BiHg6Ag2SbO12 (R-3) by r2SCAN meta-GGA (remark: doubtful: the cell and its end members may not have kept one structure) -> energy of mixing ΔE_mix (reference states: AgHg3SbO6 and AgHg3BiO6, both in space group R-3c) 1.158 meV/atom